{"formula": "reaction Ti(N(CH3)2)2Cl2* → Ti(CH3NCH2)(N(CH3)2)Cl2* + H* on Si-terminated C54-TiSi2(111) precovered with 17.6 Ti per nm²", "case": "supercell area of 1.36 nm²", "xc": "harmonic transition-state theory on rev-vdW-DF2", "remark": "this method missed its lab check on clean surfaces' barriers; the program warned about an electronic state; an adsorbed state may be short-lived; it may split as it lands; may be too fast, as any rise to the separated fragments isn't counted", "log10 of the forward rate constant in s⁻¹ (200 °C)": 9.9, "log10 of the forward rate constant in s⁻¹ (300 °C)": 10.4, "log10 of the forward rate constant in s⁻¹ (400 °C)": 10.9}
{"formula": "the reaction MoO2F2* → MoOF2* + O* on Mo(110) precovered with 10.7 F per nm²", "case": "1.12 nm² cell", "xc": "harmonic transition-state theory on RPBE//rev-vdW-DF2", "remark": "the layer rearranges into a higher form than its reference, and a lower one may exist; the layer has a lower arrangement that the search missed; only an estimate, as no saddle converged; may be too fast, as any rise to the separated fragments isn't counted", "log10 of the forward rate constant in s⁻¹ (200 °C)": 11.3, "log10 of the forward rate constant in s⁻¹ (300 °C)": 11.6, "log10 of the forward rate constant in s⁻¹ (400 °C)": 11.7}
{"formula": "Ni(CH2CHCH)* → Ni* + CH2CHCH* on the Al-terminated (10-11) surface of Ni2Al3", "xc": "harmonic transition-state theory on RPBE//rev-vdW-DF2", "log10 of the forward rate constant in s⁻¹ (200 °C)": 7.2, "log10 of the forward rate constant in s⁻¹ (300 °C)": 8.2, "log10 of the forward rate constant in s⁻¹ (400 °C)": 8.9, "log10 of the backward rate constant in s⁻¹ (300 °C, per site at unit coverages)": 9.6}
{"formula": "the reaction BH2N(C(CH3)(NCH3))(CH3)* → Me-amd* + BH2* on Ru(10-11)", "case": "Me-amd: N,N'-dimethylacetamidinate", "xc": "harmonic transition-state theory on r²SCAN+rVV10//rev-vdW-DF2", "remark": "the same calculation in rev-vdW-DF2 missed its lab check on barriers; a lower, chelated state may have been missed", "log10 of the forward rate constant in s⁻¹ (200 °C)": 1.9, "log10 of the forward rate constant in s⁻¹ (300 °C)": 4.0, "log10 of the forward rate constant in s⁻¹ (400 °C)": 5.4}
{"formula": "the reaction TaBr5* + Si* → TaBr4* + SiBr* on Si-terminated TaSi2(10-12) precovered with 11.8 Si per nm²", "case": "1.53 nm² cell", "xc": "harmonic transition-state theory on optB88-vdW//rev-vdW-DF2", "remark": "the same calculation in rev-vdW-DF2 missed its lab check on clean surfaces' barriers; the surface itself rearranges; may be too fast, as any rise to the separated fragments isn't counted", "log10 of the forward rate constant in s⁻¹ (200 °C, per site at unit coverages)": 5.7, "log10 of the forward rate constant in s⁻¹ (300 °C, per site at unit coverages)": 7.0, "log10 of the forward rate constant in s⁻¹ (400 °C, per site at unit coverages)": 7.9}
{"formula": "the reaction CH3OH* → CH3* + OH* on Ir(111) precovered with 9.7 O per nm²", "case": "1.03 nm² cell", "xc": "harmonic transition-state theory on rev-vdW-DF2", "remark": "this method missed its lab check on clean surfaces' barriers; the layer rearranges into a higher form than its reference, and a lower one may exist; the barrier may be too high, as the path starts above the reactants' lowest state; the search may have missed a lower arrangement of the layer", "log10 of the forward rate constant in s⁻¹ (200 °C)": -10.3, "log10 of the forward rate constant in s⁻¹ (300 °C)": -6.1, "log10 of the forward rate constant in s⁻¹ (400 °C)": -3.2, "log10 of the backward rate constant in s⁻¹ (300 °C, per site at unit coverages)": -1.2}
{"formula": "HCOOH* → COOH* + H* on Rh(100)", "xc": "harmonic transition-state theory on optB88-vdW//rev-vdW-DF2", "remark": "the same calculation in rev-vdW-DF2 missed its lab check on barriers", "log10 of the forward rate constant in s⁻¹ (200 °C)": 9.2, "log10 of the forward rate constant in s⁻¹ (300 °C)": 9.6, "log10 of the forward rate constant in s⁻¹ (400 °C)": 9.9, "log10 of the backward rate constant in s⁻¹ (300 °C, per site at unit coverages)": 3.8, "log10 of the reaction probability per collision from the gas (300 °C)": -0.2}
{"formula": "reaction Cu(hfac)(vtms)* → Cu(vtms)* + hfac* on Al-terminated θ-CuAl2(001) precovered with 13.7 H per nm²", "case": "1.83 nm² cell, hfac: hexafluoroacetylacetonate, vtms: vinyltrimethylsilane, SiC5H12", "xc": "harmonic transition-state theory on optB88-vdW//rev-vdW-DF2", "remark": "the same calculation in rev-vdW-DF2 missed its lab check on clean surfaces' barriers; the surface itself rearranges; the layer rearranges into a higher form than its reference, and a lower one may exist; it may split as it lands; may include a further rebuilding of the surface; may be too fast, as any rise to the separated fragments isn't counted", "log10 of the forward rate constant in s⁻¹ (200 °C)": 12.5, "log10 of the forward rate constant in s⁻¹ (300 °C)": 12.5, "log10 of the forward rate constant in s⁻¹ (400 °C)": 12.5}
{"formula": "the reaction CH3CH2CH2* → CH3CHCH2* + H* on Co/Si-terminated CoSi2(110)", "xc": "harmonic transition-state theory on r²SCAN+rVV10//rev-vdW-DF2", "remark": "the same calculation in rev-vdW-DF2 missed its lab check on barriers", "log10 of the forward rate constant in s⁻¹ (200 °C)": 7.9, "log10 of the forward rate constant in s⁻¹ (300 °C)": 8.8, "log10 of the forward rate constant in s⁻¹ (400 °C)": 9.5, "log10 of the backward rate constant in s⁻¹ (300 °C, per site at unit coverages)": 6.7}
{"formula": "reaction AlH3(N(CH3)3)* → AlH2(N(CH3)3)* + H* on Al/Co-terminated CoAl(110) precovered with 14.3 Al per nm²", "case": "supercell area of 0.91 nm²", "xc": "harmonic transition-state theory on r²SCAN+rVV10//rev-vdW-DF2", "remark": "the same calculation in rev-vdW-DF2 missed its lab check on clean surfaces' barriers; the barrier may be too high, as the path starts above the reactants' lowest state; the slab's lower magnetic state isn't used; may be too fast, as any rise to the separated fragments isn't counted", "log10 of the forward rate constant in s⁻¹ (200 °C)": 9.5, "log10 of the forward rate constant in s⁻¹ (300 °C)": 10.2, "log10 of the forward rate constant in s⁻¹ (400 °C)": 10.8, "log10 of the reaction probability per collision from the gas (300 °C)": 0.0}
{"formula": "elementary step TaI5* → TaI4* + I* on the Al-terminated (110) surface of Al3Ta at a preadsorbed Al coverage of 17.2 nm⁻²", "case": "supercell area of 1.4 nm²", "xc": "harmonic transition-state theory on RPBE//rev-vdW-DF2", "remark": "the surface itself rearranges; may be too fast, as any rise to the separated fragments isn't counted", "log10 of the forward rate constant in s⁻¹ (200 °C)": 11.0, "log10 of the forward rate constant in s⁻¹ (300 °C)": 11.2, "log10 of the forward rate constant in s⁻¹ (400 °C)": 11.4}
{"formula": "CH2CHCHN(CH2)CH2* → CH2NCH2* + CH2CHCH* on O-precovered, Si-terminated NiSi2(111) (7.8 O/nm²)", "case": "supercell area of 1.15 nm²", "xc": "harmonic transition-state theory on r²SCAN+rVV10//rev-vdW-DF2", "remark": "the same calculation in rev-vdW-DF2 missed its lab check on clean surfaces' barriers; the surface itself rearranges; the layer rearranges into a lower form than its reference; an adsorbed state may be short-lived; the layer has a lower arrangement that the search missed; counts from the reactant's rearranged layer; the search may have missed a lower arrangement of the layer; may include a further rebuilding of the surface", "log10 of the forward rate constant in s⁻¹ (200 °C)": -1.5, "log10 of the forward rate constant in s⁻¹ (300 °C)": 1.1, "log10 of the forward rate constant in s⁻¹ (400 °C)": 3.0}